DFT results

orthorhombic Al5Ti3 [Fmm2, No. 42] was studied in PBEsol, where its density of states N(E) averaged over approximately EF ± 0.2 eV equals 0.927 states/eV per atom, its Hill-averaged shear modulus GH equals 36.36 GPa, its Hill-averaged Young's modulus equals 97.81 GPa, its Poisson's ratio (Voigt–Reuss–Hill average) equals 0.345, its polycrystalline longitudinal sound velocity equals 6.540 km/s and its vt (polycrystal) equals 3.182 km/s.
SrAuAs [P-6m2] was studied in MS2, where its density of states N(E) averaged over approximately EF ± 0.2 eV equals 0.250 states/eV per atom and its average Fermi velocity equals 3.860 10⁵ m/s.
rhombohedral NiRu3Hf2 [R-3m, No. 166] was studied in HSE06, where its theoretical band gap equals 0.00 eV.
Within LDA, tetragonal Mg3BN3 [P4/mmm, No. 123] (remark: doubtful: the gap is so narrow that the bands may be inverted) is found to have a CBM effective mass of 0.27 m₀.
Within r²SCAN, Na2MgZrS4 [P2/m] (remark: without LO-TO splitting) is found to have a highest optical phonon frequency at Γ of 332 cm⁻¹.
orthorhombic MoTi2Ge2Si4 [C222, No. 21] was studied in HSE06, where its volume per atom equals 14.2 Å³ per atom.
Within PBEsol, LiAg3Sr4As4 [I-42m] is found to have a bulk modulus K of 52 GPa.
Ag3UO4 [I4/mmm] was studied in MACE-MPA-0 (machine-learned potential), where its formation energy per atom equals -1.50 eV per atom.